When a neutral N-site vacancy in Ga4P3N (Amm2) (32-atom simulation cell, with respect to the elemental phases) is calculated with PET-OMat-S (machine-learned potential), the formation energy E_f is 1.59 eV. When a neutral Nb-on-Ti antisite in TiNbAlC (P-3m1) (32-atom simulation cell, with respect to the elemental phases) is calculated with LDA, the formation energy E_f is 0.20 eV. We ran PBEsol on a neutral W-on-Ta antisite in TaWC (P3m1) (27-atom simulation cell, with respect to the elemental phases) and found that its formation energy E_f is 1.04 eV. We ran PBEsol on a neutral Cu interstitial in Zn2HgSeTe2 (P3m1) (24-atom cell, from the pure elements) and found that its formation energy E_f is 1.79 eV. We ran WC on a neutral As-site vacancy (site 2 of 4) in Ga5AlAs4Sb2 (P1) (24-atom simulation cell, with respect to the elemental phases) (remark: doubtful: it includes the strain energy of another functional's geometry) and found that its formation energy E_f is 2.36 eV. When a neutral Cu interstitial in InN (F-43m) (32-atom cell, N-rich) is calculated with PBE (remark: doubtful: it includes the strain energy of another functional's geometry), the formation energy E_f is 2.86 eV. We ran PBE on a neutral O-site vacancy (next to 4 Mg and 2 Zn) in Mg5Zn2O7 (C2/m) (42-atom simulation cell, with respect to the elemental phases) and found that its formation energy E_f is 5.29 eV. We ran PBE on a neutral O-site vacancy (site 3 of 3) in Sn3GeO8 (Immm) (24-atom simulation cell, with respect to the elemental phases) (remark: doubtful: it includes the strain energy of another functional's geometry) and found that its formation energy E_f is 3.71 eV. We ran PBE on a neutral As-site vacancy in In3P2As (I-4m2) (30-atom simulation cell, with respect to the elemental phases) (remark: doubtful) and found that its formation energy E_f is 2.30 eV. We ran r²SCAN on a neutral Si-site vacancy in cubic SiP2 (24-atom supercell, P-rich conditions) and found that its formation energy E_f is 3.04 eV. We ran rev-vdW-DF2 on a neutral Se-site vacancy (site 5 of 6) in WMoSe3Te (P3m1) (36-atom simulation cell, with respect to the elemental phases) and found that its formation energy E_f is 3.34 eV. When a neutral In-site vacancy in In2GaAlO6 (P-6m2) (30-atom simulation cell, with respect to the elemental phases) is calculated with PBEsol+D3(BJ) (remark: doubtful: it includes the strain energy of another functional's geometry), the formation energy E_f is 9.49 eV. We ran PBEsol on a neutral Sn-site vacancy in SnGeO4 (Pmn2_1) (24-atom simulation cell, with respect to the elemental phases) and found that its formation energy E_f is 11.63 eV. When a neutral N-site vacancy (site 4 of 4) in HfZr5N6 (P2/m) (24-atom simulation cell, with respect to the elemental phases) is calculated with MACE-MPA-0 (machine-learned potential), the formation energy E_f is 2.99 eV. We ran r²SCAN on a neutral Al interstitial in Zr10Al6O (P-31m) (34-atom cell, from the pure elements) (remark: doubtful: it includes the strain energy of another functional's geometry) and found that its formation energy E_f is 1.41 eV. We ran r2SCAN+D4 on a neutral P-on-Ga antisite (site 1 of 4) in Ga4AsPSb2 (Pm) (32-atom simulation cell, with respect to the elemental phases) (remark: doubtful: it includes the strain energy of another functional's geometry) and found that its formation energy E_f is 2.25 eV. We ran WC on a neutral Cd-site vacancy in CdInAlO4 (R3m) (28-atom simulation cell, with respect to the elemental phases) (remark: doubtful: it includes the strain energy of another functional's geometry) and found that its formation energy E_f is 4.88 eV. When a neutral Ge-on-Ni antisite in RuNiGe4 (R-3m) (24-atom simulation cell, with respect to the elemental phases) is calculated with PET-OMat-S (machine-learned potential), the formation energy E_f is 1.47 eV. When a neutral Hf-on-Zr antisite (next to 5 Hf, 1 Sn and 6 Zr) in Hf3Zr4Sn (Pmm2) (32-atom simulation cell, with respect to the elemental phases) is calculated with PBE, the formation energy E_f is 0.02 eV. We ran r²SCAN on a neutral Se-site vacancy (next to 1 Hf, 3 Se and 3 Zr) in HfZrSe4 (R-3m) (24-atom simulation cell, with respect to the elemental phases) and found that its formation energy E_f is 0.57 eV. We ran PET-MAD-S 1.6 (machine-learned potential) on a neutral Te-on-Sn antisite in SnZnSeTe (R3m) (28-atom cell, from the pure elements) (remark: doubtful: it includes the strain energy of another functional's geometry) and found that its formation energy E_f is 1.34 eV. When a neutral Sc-site vacancy in LaScH4 (R-3m) (24-atom simulation cell, with respect to the elemental phases) is calculated with PET-OMat-S (machine-learned potential), the formation energy E_f is 3.22 eV. We ran LDA on a neutral As-site vacancy (next to 2 Al and 2 In) in InGaAlAs3 (Imm2) (30-atom simulation cell, with respect to the elemental phases) (remark: doubtful: it includes the strain energy of another functional's geometry) and found that its formation energy E_f is 3.19 eV. When a neutral Mo vacancy (site 2 of 3) in WMo3Te8 (Pmm2) (24-atom cell, from the pure elements) is calculated with SevenNet-l3i5 (machine-learned potential) (remark: doubtful: it includes the strain energy of another functional's geometry), the formation energy E_f is 1.81 eV.